DFT results

According to hybrid DFT (HSE06), BaIrO2 (barium iridium oxide) in Cmcm (ε_biax = -1% in the (010) plane) has a D(E) averaged from about 0.2 eV below to about 0.2 eV above EF of 0.345 states/eV per atom, an E_strain of 1.935 meV per atom and a direction-averaged in-plane stress σip (positive for tension) of -1.876 GPa.

According to DFT (r2SCAN), Ca3RhCu intermetallic in P21/m (ε_biax = +0.8% in the (100) plane) has a cell parameter a of 7.717 angstrom, a cell parameter along the b axis of 4.291 angstrom, a c-axis length of 8.212 angstrom, a density of 3.827 g/cc, a mean distance to the closest neighbouring atom of 2.832 angstrom and a shortest Cu nearest-neighbour distance of 2.343 angstrom.

At the DFT-PBEsol level, Fe2NiSn in P4/mmm (remark: without LO-TO splitting) shows a highest-frequency Γ mode without LO–TO splitting of 270 cm⁻¹.

At the DFT (r2SCAN) level, Ti3Co2NiSi3 in Amm2 shows an E_f of -0.77 eV/atom.

At the SOGGA level, CdLaPS in R-3m (sheared by +3.6% between the [0001] and [1-100] axes) shows a CBM effective mass of 0.20 m0.

At the r2SCAN+D3(BJ) level, Mo2NbS3Se3 in P3m1 (uniaxial ε_[1-100] = +1%, ε⊥ = 0) shows a D(E) averaged from about 0.2 eV below to about 0.2 eV above EF of 0.307 states/eV per atom, an E_strain of 1.086 meV per atom and a uniaxial tensile stress (negative in compression) of 1.906 GPa.

At the PET-MAD-S 1.6 (machine-learned potential) level, VGa intermetallic in Cmcm shows an average volume per atom of 14.0 Å3/atom.

At the DFT-PBEsol level, Mn3HgSe3Te in P3m1 (remark: not the ground state) shows an elastic modulus C44 of 11.47 GPa, a maximum local spin moment of 4.404 μ_B, a Hill-averaged Poisson ratio of 0.384, a longitudinal sound speed in the polycrystalline material of 3.336 km s⁻¹, a transverse elastic wave velocity in the polycrystal of 1.448 km s⁻¹ and a Debye temperature (elastic) of 162.7 K.